First-principles data

## pristine (110) face of RuAl, ordered monolayer of the phosphonic acid C11H25O3P (R-PO(OH)2 → RPO3H* + ½ H2, R = undecyl), molecules packed at 3.19 per nm², 2 to a cell
rev-vdW-DF2 results
remark: this kind of calculation missed its lab check; r2SCAN+rVV10's magnetism here may be an artefact
coating thickness t (highest atom of the surface before coating to highest atom of the monolayer, H ignored): 11.1 Å

## Ag(111) (clean surface), ordered monolayer of the sulfonic acid C18H38O3S (R-SO3H → RSO3* + ½ H2, R = octadecyl), molecules packed at 4.63 per nm², 1 to a cell
rev-vdW-DF2 results
remark: this kind of calculation missed its lab check
coating thickness t (highest atom of the surface before coating to highest atom of the monolayer, H ignored): 21.3 Å